DFT-r2SCAN predicts that BaYAgS3 in Cmcm has a formation energy of -1.9 eV atom⁻¹. DFT-r2SCAN predicts that Sr2NbSbO6 in R3, no. 146 has a volumetric mass density of 5.05 g/cc and a cohesive energy (E_coh) of 5.65 eV atom⁻¹. DFT-PBEsol gives Na3MgPd2Hg4 in P4/mbm, no. 127 a formation energy of -0.3 eV atom⁻¹. DFT-PBEsol predicts that Ac2MgTl in Fm-3m, no. 225 has an electron-phonon-coupling-weighted log-average phonon energy of 6.0 meV, a λL (clean limit) of 82 nm, a clean-limit coherence length of 710 nm and a twice the first moment of the Eliashberg function α²F(ω) of 45 meV². DFT-r2SCAN predicts that Cd2OBr2 in I-4m2, no. 119 has a magnetization M of 0.0 μ_B/atom. linear response in PBEsol gives YTe (yttrium monotelluride) in P63/mmc, no. 194 a λep of 0.41. r2SCAN+rVV10 gives FeInSe2 in C2/m, no. 12 a computed minimum direct energy gap of 0.68 eV. r2SCAN+rVV10 predicts that Cr4Se5Br2 in C2/m, no. 12 has a formation energy of -0.8 eV atom⁻¹. r2SCAN+U gives LiAg2CoF6 in C2/m, no. 12 a volumetric mass density of 5.64 g/cc and a decomposition energy ΔEd (compound minus competing phases) of -5 meV/atom. DFT-r2SCAN predicts that CdIn2 in I4/mmm, no. 139 has a V/N of 25 Å³/atom. DFT-PBE predicts that Zr2SI2 in P-3m1, no. 164 has a volumetric mass density of 5.34 g/cc, a decomposition energy ΔEd (compound minus competing phases) of 54 meV/atom, a cohesive energy (E_coh) of 4.77 eV atom⁻¹ and a DOS(EF) of 0.45 per eV per atom. r2SCAN+D4 predicts that Li5NCl2 in I-4m2, no. 119 has a magnetization M of 0.0 μ_B/atom.